Simulation summary

PBEsol on rescaled r2SCAN geometries run on Ir in Fm-3m, free-standing 3.11 nm thick (111) film, 14 atomic layers, with 7.8 N atoms/nm² adsorbed in an ordered layer on the top face, 300 K, current along [10-1] (remark: not checked against measurements) finished: ballistic conductance per unit width at E − E_F = -0.2 eV = 59.0 G₀/nm, ballistic conductance per unit width at E − E_F = -0.1 eV = 59.7 G₀/nm, ballistic conductance per unit width at E − E_F = +0.1 eV = 57.6 G₀/nm, ballistic conductance per unit width at E − E_F = +0.2 eV = 57.3 G₀/nm
RPBE on rescaled r2SCAN geometries run on intermetallic PtAl2 in No. 225, unsupported (100) film with a thickness of 1.67 nm, made, 11 atomic layers thick, Al-terminated top and bottom, current in the [011] direction at 300 K (remark: not checked against measurements) finished: conductance per unit width in the ballistic limit = 16.0 G₀/nm, ballistic conductance per unit cross-sectional area = 0.734 ×10¹⁵ S/m², ballistic conductance per unit area relative to bulk = 0.849, conductivity relative to bulk at the same constant relaxation time = 0.786
PBEsol on rescaled r2SCAN geometries run on intermetallic Ru2Al3 in No. 139, unsupported (001) film with a thickness of 1.43 nm, made, [010] transport at 300 K, 10 atomic layers, two Al-terminated surfaces with an as-cut outer Al–Ru interlayer distance of 1.26 Å (remark: not checked against measurements) finished: conductance per unit width in the ballistic limit = 9.10 G₀/nm, ballistic conductance per unit cross-sectional area = 0.494 ×10¹⁵ S/m², ballistic conductance per unit area relative to bulk = 1.00, conductivity relative to bulk at the same constant relaxation time = 1.10
r²SCAN run on NbAs in I41md, free-standing 0.68 nm thick (112) film, 6 atomic layers, unlike faces with the top one Nb-terminated, with 3.2 H atoms/nm² adsorbed in an ordered layer on the top face, 300 K, current along [1-10] (remark: not checked against measurements; magnetic here, unlike the bulk, perhaps spuriously; functionals differ widely on its moments; gapped, so only thermal carriers conduct and the value is very unsure) finished: conductance per unit width in the ballistic limit = 0.161 G₀/nm, ballistic conductance per unit cross-sectional area = 0.0183 ×10¹⁵ S/m², ballistic conductance per unit area relative to bulk = 0.326, conductivity relative to bulk at the same constant relaxation time = 0.0768, majority-spin ballistic conductance fraction G_maj/(G_maj + G_min) = 81 %, fraction of the adsorbate-free film's ballistic conductance along the same lattice direction = 0.697
RPBE on rescaled r2SCAN geometries run on Ni2Al3 in P-3m1, free-standing 1.8 nm thick (10-10) film, 16 atomic layers, both faces Al-terminated, 300 K, current along [0001] (remark: not checked against measurements) finished: ballistic conductance per unit width at E − E_F = -0.2 eV = 9.37 G₀/nm, ballistic conductance per unit width at E − E_F = -0.1 eV = 8.13 G₀/nm, ballistic conductance per unit width at E − E_F = +0.1 eV = 8.26 G₀/nm, ballistic conductance per unit width at E − E_F = +0.2 eV = 9.06 G₀/nm
PBEsol + non-self-consistent spin-orbit coupling on rescaled r2SCAN geometries run on Ta2N in P-3m1, free-standing 0.49 nm thick (0001) film, 3 atomic layers, both faces Ta-terminated and cut 1.26 Å above the next N layer, 300 K, current along [1-100] (remark: not checked against measurements) finished: ballistic conductance per unit width at E − E_F = -0.2 eV = 5.35 G₀/nm, ballistic conductance per unit width at E − E_F = -0.1 eV = 5.27 G₀/nm, ballistic conductance per unit width at E − E_F = +0.1 eV = 5.97 G₀/nm, ballistic conductance per unit width at E − E_F = +0.2 eV = 6.32 G₀/nm
r²SCAN run on cobalt silicide (CoSi) in No. 198, unsupported (100) film with a thickness of 1.75 nm, made, thickness: 32 atomic layers, both terminations: Co/Si, cut 0.87 Å above the next Co/Si layer, top-face adsorbate: F (ordered, 5.2 atoms/nm²), T: 300 K, current: in-plane <100> axis of higher conductance (remark: not checked against measurements; magnetic here, unlike the bulk, perhaps spuriously; functionals differ widely on its moments) finished: conductance per unit width in the ballistic limit = 3.97 G₀/nm, ballistic conductance per unit cross-sectional area = 0.175 ×10¹⁵ S/m², ballistic conductance per unit area relative to bulk = 2.67, conductivity relative to bulk at the same constant relaxation time = 2.87, majority-spin ballistic conductance fraction G_maj/(G_maj + G_min) = 53 %, fraction of the adsorbate-free film's ballistic conductance along the same lattice direction = 0.899
RPBE on rescaled r2SCAN geometries run on OsSi in Pm-3m, free-standing 0.21 nm thick (110) film, 1 atomic layer, 300 K, current along [001] (remark: not checked against measurements) finished: ballistic conductance per unit width at E − E_F = -0.2 eV = 4.12 G₀/nm, ballistic conductance per unit width at E − E_F = -0.1 eV = 4.21 G₀/nm, ballistic conductance per unit width at E − E_F = +0.1 eV = 4.41 G₀/nm, ballistic conductance per unit width at E − E_F = +0.2 eV = 4.40 G₀/nm
r²SCAN run on nickel silicide (NiSi) in No. 62, unsupported (010) film with a thickness of 0.67 nm, made, 4 atomic planes, ordered array of 3.5 Cl adatoms per nm² on the upper surface, at 300 K, current flow in the [001] direction (remark: not checked against measurements) finished: ballistic conductance per unit width at E − E_F = -0.2 eV = 3.11 G₀/nm, ballistic conductance per unit width at E − E_F = -0.1 eV = 3.07 G₀/nm, ballistic conductance per unit width at E − E_F = +0.1 eV = 2.86 G₀/nm, ballistic conductance per unit width at E − E_F = +0.2 eV = 3.67 G₀/nm
RPBE on rescaled PBEsol geometries run on Co in No. 194, unsupported (0001) film with a thickness of 0.79 nm, made, 4 atomic planes, ordered array of 9.6 H adatoms per nm² on the upper surface, at 300 K, current flow in the [1-100] direction (remark: not checked against measurements) finished: conductance per unit width in the ballistic limit = 11.5 G₀/nm, ballistic conductance per unit cross-sectional area = 1.10 ×10¹⁵ S/m², ballistic conductance per unit area relative to bulk = 1.06, conductivity relative to bulk at the same constant relaxation time = 0.977, majority-spin ballistic conductance fraction G_maj/(G_maj + G_min) = 46 %
RPBE on rescaled r2SCAN geometries run on OsAl in Pm-3m, free-standing 1.82 nm thick (111) film, 21 atomic layers, both faces Al-terminated, 300 K, current along [10-1] (remark: not checked against measurements) finished: conductance per unit width in the ballistic limit = 18.9 G₀/nm, ballistic conductance per unit cross-sectional area = 0.799 ×10¹⁵ S/m², ballistic conductance per unit area relative to bulk = 0.599, conductivity relative to bulk at the same constant relaxation time = 0.316
RPBE on rescaled r2SCAN geometries run on titanium silicide (TiSi2) in No. 63, unsupported (010) film with a thickness of 1.58 nm, made, [001] transport at 300 K, 11 atomic layers, two Si-terminated surfaces with an as-cut outer Si–Ti interlayer distance of 1.99 Å (remark: not checked against measurements) finished: ballistic conductance per unit width at E − E_F = -0.2 eV = 12.9 G₀/nm, ballistic conductance per unit width at E − E_F = -0.1 eV = 12.4 G₀/nm, ballistic conductance per unit width at E − E_F = +0.1 eV = 9.84 G₀/nm, ballistic conductance per unit width at E − E_F = +0.2 eV = 10.4 G₀/nm
PBEsol + non-self-consistent spin-orbit coupling on rescaled r2SCAN geometries run on MoP in P-6m2, free-standing 1.12 nm thick (10-10) film, 8 atomic layers, unlike faces with the top one P-terminated, with 9.7 O atoms/nm² adsorbed in an ordered layer on the top face, 300 K, current along [1-210] (remark: not checked against measurements) finished: ballistic conductance per unit width at E − E_F = -0.2 eV = 7.31 G₀/nm, ballistic conductance per unit width at E − E_F = -0.1 eV = 7.27 G₀/nm, ballistic conductance per unit width at E − E_F = +0.1 eV = 7.46 G₀/nm, ballistic conductance per unit width at E − E_F = +0.2 eV = 7.30 G₀/nm
r²SCAN run on HfN in Fm-3m, free-standing 0.65 nm thick (111) film, 5 atomic layers, both faces Hf-terminated, 300 K, current along [1-21] (remark: not checked against measurements; magnetic here, unlike the bulk, perhaps spuriously) finished: conductance per unit width in the ballistic limit = 4.66 G₀/nm, ballistic conductance per unit cross-sectional area = 0.555 ×10¹⁵ S/m², ballistic conductance per unit area relative to bulk = 0.480, conductivity relative to bulk at the same constant relaxation time = 0.177, majority-spin ballistic conductance fraction G_maj/(G_maj + G_min) = 28 %
r²SCAN run on Re in No. 194, unsupported (0001) film with a thickness of 2.9 nm, made, conduction along [1-100] at 300 K, 13 atomic planes thick (remark: not checked against measurements; a lower magnetic state may have been missed) finished: ballistic conductance per unit width at E − E_F = -0.2 eV = 45.0 G₀/nm, ballistic conductance per unit width at E − E_F = -0.1 eV = 42.3 G₀/nm, ballistic conductance per unit width at E − E_F = +0.1 eV = 39.2 G₀/nm, ballistic conductance per unit width at E − E_F = +0.2 eV = 38.6 G₀/nm
PBEsol on rescaled r2SCAN geometries run on CuAl2 in I4/mcm, free-standing 1.1 nm thick (100) film, 11 atomic layers, both faces Al-terminated and cut 1.09 Å above the next Al layer, with 3.5 O atoms/nm² adsorbed in an ordered layer on the top face, 300 K, current along [001] (remark: not checked against measurements; partly reconstructed from the ideal cut) finished: ballistic conductance per unit width at E − E_F = -0.2 eV = 7.61 G₀/nm, ballistic conductance per unit width at E − E_F = -0.1 eV = 7.56 G₀/nm, ballistic conductance per unit width at E − E_F = +0.1 eV = 7.10 G₀/nm, ballistic conductance per unit width at E − E_F = +0.2 eV = 7.55 G₀/nm
PBEsol on rescaled r2SCAN geometries run on Au in No. 225, unsupported (111) film with a thickness of 1.19 nm, made, 5 atomic planes, ordered array of 6.8 Cl adatoms per nm² on the upper surface, at 300 K, current flow in the [1-21] direction (remark: not checked against measurements; the adsorbed atoms are so close that they probably repel and overlap) finished: ballistic conductance per unit width at E − E_F = -0.2 eV = 11.4 G₀/nm, ballistic conductance per unit width at E − E_F = -0.1 eV = 11.7 G₀/nm, ballistic conductance per unit width at E − E_F = +0.1 eV = 11.5 G₀/nm, ballistic conductance per unit width at E − E_F = +0.2 eV = 11.4 G₀/nm
r²SCAN run on intermetallic Al3Ti in No. 139, unsupported (112) film with a thickness of 0.91 nm, made, D0₂₂ structure, 4 atomic layers, 300 K, current along [11-1] (remark: not checked against measurements; magnetic here, unlike the bulk, perhaps spuriously; functionals differ widely on its moments) finished: ballistic conductance per unit width at E − E_F = -0.2 eV = 5.51 G₀/nm, ballistic conductance per unit width at E − E_F = -0.1 eV = 4.39 G₀/nm, ballistic conductance per unit width at E − E_F = +0.1 eV = 4.27 G₀/nm, ballistic conductance per unit width at E − E_F = +0.2 eV = 4.71 G₀/nm
PBEsol on rescaled r2SCAN geometries run on Ti in No. 194, unsupported (0001) film with a thickness of 1.16 nm, made, conduction along [1-100] at 300 K, 5 atomic planes thick (remark: not checked against measurements; functionals differ widely on its moments) finished: ballistic conductance per unit width at E − E_F = -0.2 eV = 14.7 G₀/nm, ballistic conductance per unit width at E − E_F = -0.1 eV = 14.0 G₀/nm, ballistic conductance per unit width at E − E_F = +0.1 eV = 15.6 G₀/nm, ballistic conductance per unit width at E − E_F = +0.2 eV = 15.6 G₀/nm
RPBE on rescaled r2SCAN geometries run on niobium phosphide (NbP) in No. 109, unsupported (112) film with a thickness of 1.09 nm, made, [11-1] transport at 300 K, asymmetrically terminated film of 10 atomic planes, Nb-terminated top side decorated with ordered H adatoms at an areal density of 3.4 nm⁻² (remark: not checked against measurements; functionals differ widely on its moments) finished: conductance per unit width in the ballistic limit = 2.40 G₀/nm, ballistic conductance per unit cross-sectional area = 0.169 ×10¹⁵ S/m², ballistic conductance per unit area relative to bulk = 4.60, conductivity relative to bulk at the same constant relaxation time = 2.57, majority-spin ballistic conductance fraction G_maj/(G_maj + G_min) = 56 %, fraction of the adsorbate-free film's ballistic conductance along the same lattice direction = 1.05
PBEsol on rescaled r2SCAN geometries run on intermetallic Al3Hf in No. 139, unsupported (112) film with a thickness of 1.41 nm, made, D0₂₂ structure, 6 atomic layers, 300 K, current along [11-1] (remark: not checked against measurements) finished: conductance per unit width in the ballistic limit = 6.71 G₀/nm, ballistic conductance per unit cross-sectional area = 0.369 ×10¹⁵ S/m², ballistic conductance per unit area relative to bulk = 0.761, conductivity relative to bulk at the same constant relaxation time = 0.440
PBEsol + non-self-consistent spin-orbit coupling on rescaled r2SCAN geometries run on intermetallic Al3Ir in No. 194, unsupported (11-20) film with a thickness of 0.43 nm, made, conduction along [0001] at 300 K, 2 atomic planes thick (remark: not checked against measurements) finished: conductance per unit width in the ballistic limit = 2.75 G₀/nm, ballistic conductance per unit cross-sectional area = 0.500 ×10¹⁵ S/m², ballistic conductance per unit area relative to bulk = 1.32, conductivity relative to bulk at the same constant relaxation time = 1.34
PBEsol + non-self-consistent spin-orbit coupling on rescaled r2SCAN geometries run on Nb3Al in Pm-3n, free-standing 1.09 nm thick (111) film, 15 atomic layers, both faces Al-terminated, 300 K, current along [10-1] (remark: not checked against measurements) finished: conductance per unit width in the ballistic limit = 3.17 G₀/nm, ballistic conductance per unit cross-sectional area = 0.227 ×10¹⁵ S/m², ballistic conductance per unit area relative to bulk = 0.243, conductivity relative to bulk at the same constant relaxation time = 0.112
r²SCAN run on tantalum carbide (TaC) in No. 225, unsupported (111) film with a thickness of 1.93 nm, made, 15 atomic layers thick, Ta-terminated top and bottom, current in the [10-1] direction at 300 K (remark: not checked against measurements) finished: conductance per unit width in the ballistic limit = 13.3 G₀/nm, ballistic conductance per unit cross-sectional area = 0.534 ×10¹⁵ S/m², ballistic conductance per unit area relative to bulk = 0.497, conductivity relative to bulk at the same constant relaxation time = 0.251